DFT results

## ZrGeO4 (I41/a), (001) surface, 5.3 Å film
PBE results
CBM depth below vacuum: 3.9 eV

## monoclinic SnMoO<sub>5</sub> (P2<sub>1</sub>/m), 2D form, 1 monolayer
vdW-DF-C09 results
CBM depth below vacuum: 5.8 eV

## orthorhombic Ta<sub>2</sub>O<sub>5</sub> (Pmmn), (010)-oriented surface, 13.1 Å thick film
r²SCAN results
CBM depth below vacuum: 4.4 eV
observed: Ta2O5 (phase not stated): electron affinity = 3.3 eV

## orthorhombic Lu<sub>2</sub>Se<sub>3</sub> (Immm), (010)-oriented surface, 11.0 Å thick film
PBEsol results
CBM depth below vacuum: 4.2 eV

## trigonal Hg<sub>2</sub>SeTe (P3m1), (11-20)-oriented surface, 8.9 Å thick film
PBEsol results
CBM depth below vacuum: 4.4 eV

## monoclinic HfZrO<sub>4</sub> (P2<sub>1</sub>/m), (010)-oriented surface, 5.4 Å thick film
HSE06@PBE results
CBM depth below vacuum: 1.8 eV

## trigonal InGaAlAs<sub>3</sub> (P3m1), (11-20)-oriented surface, 8.2 Å thick film
PBEsol results
CBM depth below vacuum: 4.1 eV

## Si, (110)-oriented surface, 11.6 Å slab, dangling bonds saturated with H
PBEsol results
CBM depth below vacuum: 3.8 eV